When Zr3N4 (phase not stated) is measured, the refractive index is 3.2. Zr3N4 (space group C2/m) was studied in DFT (r2SCAN) (remark: doubtful), where its direction-averaged optical dielectric constant equals 9.195 and its direction-averaged n(0) equals 3.032.

Sr3Ti2ZrO9 (space group P-3m1, trigonal) was studied in r2SCAN+D3(BJ)-ATM, where its direction-averaged optical dielectric constant equals 5.059, its direction-averaged n(0) equals 2.249 and its Δn (n_e − n_o) equals -0.003.

Within r2SCAN+D3(BJ)-ATM, KAgBr2 (space group P4/nmm) is found to have a direction-averaged optical dielectric constant of 3.221, a direction-averaged n(0) of 1.795 and a Δn (n_e − n_o) of -0.056.

MgHg2Pb2S5 (space group Imm2, orthorhombic) was studied in DFT (PBEsol) (remark: doubtful), where its direction-averaged optical dielectric constant equals 7.919 and its direction-averaged n(0) equals 2.814.

sodium bismuth disulfide (space group I4_1/amd, tetragonal) was studied in DFT (r2SCAN) (remark: doubtful), where its direction-averaged optical dielectric constant equals 9.463 and its direction-averaged n(0) equals 3.076.

Within DFT (r2SCAN), TaNb2N5 (space group Cmc2_1, orthorhombic) is found to have a direction-averaged optical dielectric constant of 10.90 and a direction-averaged n(0) of 3.301.

BeCd3SeTe3 (space group P3m1, trigonal) was studied in DFT (PBEsol) (remark: doubtful), where its direction-averaged optical dielectric constant equals 8.222, its directionally averaged lattice thermal conductivity κ_L at 300 K equals 3.523 W m-1 K-1, its κ_L (⊥ c, 300 K) equals 3.797 W m-1 K-1, its κ_ph ∥ c at 300 K equals 2.975 W m-1 K-1, its orientation-averaged phonon thermal conductivity at 300 K for isotopically pure material equals 3.593 W m-1 K-1 and its direction-averaged n(0) equals 2.868.

Cs2Li4AsSb (space group Pmm2, orthorhombic) was studied in DFT (PBEsol) (remark: doubtful), where its direction-averaged optical dielectric constant equals 6.624, its directionally averaged lattice thermal conductivity κ_L at 300 K equals 0.932 W m-1 K-1, its orientation-averaged phonon thermal conductivity at 300 K for isotopically pure material equals 0.938 W m-1 K-1 and its direction-averaged n(0) equals 2.574.

BaPbWO6 (space group P312, trigonal) was studied in DFT-LDA, where its direction-averaged optical dielectric constant equals 5.013 and its direction-averaged n(0) equals 2.239.

YAgS2 (space group P2/m, monoclinic) was studied in r2SCAN+D3(BJ), where its direction-averaged optical dielectric constant equals 6.184 and its direction-averaged n(0) equals 2.487.

KRbNa2Cd2Te4 (space group C222, orthorhombic) was studied in DFT (PBEsol) (remark: doubtful), where its direction-averaged optical dielectric constant equals 6.452 and its direction-averaged n(0) equals 2.540.

Within DFT (r2SCAN), Ra3Sr3S2O4 (space group P-1, triclinic) is found to have a direction-averaged optical dielectric constant of 4.067 and a direction-averaged n(0) of 2.017.

As measured, CdAs2 (I4122) has an electronic permittivity of 10 (high-frequency reflectivity). cadmium diarsenide (space group P4_32_12, tetragonal) was studied in DFT (r2SCAN) (remark: doubtful: the k-mesh, or the interpolation on it, may be too coarse), where its direction-averaged optical dielectric constant equals 10.71.

Within DFT (PBEsol), K2ThSnSeS3 (space group Pm, monoclinic) is found to have a direction-averaged optical dielectric constant of 6.234 and a direction-averaged n(0) of 2.497.

Within DFT (PBEsol), Mg2Cd3S5 (space group R-3m, rhombohedral) ((10-10) biaxial strain, ε_∥ = +2%, ε_⊥ = 0) (remark: doubtful) is found to have a direction-averaged optical dielectric constant of 7.608 and a direction-averaged n(0) of 2.758.

LaLuCu2O2Se2 (space group P4mm) (+1% biaxial strain in the (100) plane) was studied in DFT (PBEsol) (remark: doubtful), where its direction-averaged optical dielectric constant equals 8.602 and its direction-averaged n(0) equals 2.933.

Within GAM, ScSF (space group P4/nmm, tetragonal) (remark: doubtful) is found to have a direction-averaged optical dielectric constant of 8.069 and a direction-averaged n(0) of 2.841.

Within r2SCAN+D3(BJ), Ga2IBr (space group C2/m, monoclinic) (remark: doubtful) is found to have a direction-averaged optical dielectric constant of 7.107 and a direction-averaged n(0) of 2.666.

rubidium hexafluorotantalate(V) (space group Fm-3m, cubic) ([001] axis strained uniaxially by -1%) was studied in DFT (r2SCAN), where its direction-averaged optical dielectric constant equals 1.663, its direction-averaged n(0) equals 1.290 and its Δn (n_e − n_o) equals 0.001.

Within DFT (PBEsol), B2PAs (space group P-4m2, tetragonal) (remark: doubtful) is found to have a direction-averaged optical dielectric constant of 9.693 and a direction-averaged n(0) of 3.113.

Within DFT (r2SCAN), TlTeS (space group P1, triclinic) ((001) biaxial strain, ε_∥ = +2.25%, ε_⊥ = 0) (remark: doubtful) is found to have a direction-averaged optical dielectric constant of 9.162 and a direction-averaged n(0) of 3.027.

ZnAlInTiO6 (space group R3) was studied in DFT (PBEsol), where its direction-averaged optical dielectric constant equals 4.996, its direction-averaged n(0) equals 2.235 and its Δn (n_e − n_o) equals -0.147.

K4SeTe (space group R-3m, rhombohedral) was studied in HLE16, where its direction-averaged optical dielectric constant equals 2.694 and its direction-averaged n(0) equals 1.641.

ZrSnTe4 (space group I-4) was studied in DFT (r2SCAN) (remark: doubtful), where its direction-averaged optical dielectric constant equals 9.509 and its direction-averaged n(0) equals 3.084.